Calculated properties

* reaction of one gaseous W(C6H6)2 with 6 gaseous H2O to give solid tungsten plus one gaseous C6H6, 6 gaseous CO and 9 gaseous H2: ωB97M-V with measured sublimation enthalpies (remark: this method missed its lab check) reaction enthalpy at 298 K 4.68 eV
* reaction of gaseous Ni(CH2CHCH2)2 with 4 SiH4(g) to give solid NiSi2, 2 SiH3CH2CHCH2(g) and 5 H2(g): ωB97M(2) with measured sublimation enthalpies and rev-vdW-DF2's formation energy of the solid (remark: the same calculation in ωB97M-V missed its lab check) reaction enthalpy at 298 K -1.58 eV
* the reaction Co(iPr-dad)2(g) + 2 SiH4(g) → CoSi2(s) + 4 CH3CCH(g) + 4 HCN(g) + 10 H2(g), iPr-dad: 1,4-diisopropyl-1,4-diazabutadiene: ωB97M-V with measured sublimation enthalpies and rev-vdW-DF2's formation energy of the solid (remark: this method missed its lab check) reaction enthalpy at 298 K 12.03 eV
* the reaction 2 Ni(CO)4(g) + 3/2 [Al(CH3)3]2(g) → Ni2Al3(s) + 9/2 C2H6(g) + 8 CO(g): ωB97M(2) with measured sublimation enthalpies and rev-vdW-DF2's formation energy of the solid (remark: the same calculation in ωB97M-V missed its lab check) reaction enthalpy at 298 K 4.11 eV
* reaction Ti(CH3CH(CH3)O)4(g) + 1/2 [AlI3]2(g) + 3/2 H2(g) → TiAl(s) + 2 CH3CH(CH3)OH(g) + 2 CH3C(CH3)O(g) + 3 HI(g): ωB97M-V with measured sublimation enthalpies and rev-vdW-DF2's formation energy of the solid (remark: this method missed its lab check) reaction enthalpy at 298 K 7.29 eV
* reaction 1/2 [RhCl(PF3)2]2(g) + 1/4 CH3OH(g) → Rh(s) + 2 PF3(g) + 1/4 CO(g) + HCl(g): ωB97M(2) with measured sublimation enthalpies (remark: the same calculation in ωB97M-V missed its lab check) reaction enthalpy at 298 K 1.42 eV
* the reaction MoOCl4(g) + 4 Al(CH3)3(g) → Mo(s) + 4 Al(CH3)2Cl(g) + CO(g) + 3 CH4(g): ωB97M-V with measured sublimation enthalpies (remark: this method missed its lab check) reaction enthalpy at 298 K -6.21 eV
* reaction 1/2 [Cu(iPr-amd)]2(g) + 7/6 AlI3(g) → Cu(s) + 7/6 AlI(g) + CH3CH(CH3)NCHCH3(g) + 2/3 CH2CCH2(g) + HCN(g) + 7/3 HI(g), iPr-amd: N,N'-diisopropylacetamidinate: ωB97M-V with measured sublimation enthalpies (remark: this method missed its lab check) reaction enthalpy at 298 K 6.87 eV
* reaction 1/2 [ScBr3]2(g) + 5/4 Si2H6(g) → ScSi(s) + 3/2 SiBr2(g) + 15/4 H2(g): ωB97M(2) with measured sublimation enthalpies and rev-vdW-DF2's formation energy of the solid (remark: the same calculation in ωB97M-V missed its lab check) reaction enthalpy at 298 K 3.05 eV
* reaction Ir(CH2CHCH2)3(g) + 3/2 CH3OH(g) → Ir(s) + 3 CH3CHCH2(g) + 3/2 HCHO(g): ωB97M-V with measured sublimation enthalpies (remark: this method missed its lab check) reaction enthalpy at 298 K -0.57 eV
* reaction MoCl4(g) + 2 SiH3Cl(g) → MoSi2(s) + 6 HCl(g): ωB97M(2) with measured sublimation enthalpies and rev-vdW-DF2's formation energy of the solid (remark: the same calculation in ωB97M-V missed its lab check) reaction enthalpy at 298 K -0.66 eV
* the reaction 5/2 AlH3(N(CH3)3)(g) + 1/4 [CuCl]4(g) → CuAl2(s) + 1/2 AlHCl2(g) + 5/2 N(CH3)3(g) + 7/2 H2(g): ωB97M-V with measured sublimation enthalpies and rev-vdW-DF2's formation energy of the solid (remark: this method missed its lab check) reaction enthalpy at 298 K -0.93 eV